Task: estimate the harmonic transition-state theory on r2SCAN+rVV10//rev-vdW-DF2 result for NCCN* dissociation to 2 CN* on Rh(111) (remark: the same calculation in rev-vdW-DF2 missed its lab check on barriers; the slab's lower magnetic state isn't used).
Answer: log10 of the forward rate constant in s⁻¹ (200 °C) 6.8, log10 of the forward rate constant in s⁻¹ (300 °C) 7.9, log10 of the forward rate constant in s⁻¹ (400 °C) 8.6 and log10 of the backward rate constant in s⁻¹ (300 °C, per site at unit coverages) -1.1

Task: estimate the r2SCAN on r2SCAN+rVV10 geometries result for intact adsorbed HfCl4 on dehydrated amorphous SiO₂ surface exposing strained silicon atoms and bearing 1.4 free OH groups per square nanometer (surface coverage 0.69 nm⁻²) (remark: one small patch, and a learned potential made the glass; the surface is metastable, as it has a lower form; at best metastable, as a reacted form is lower).
Answer: shift of the vacuum level by the adsorbate (relative to the adsorbate-free surface) 0.20 eV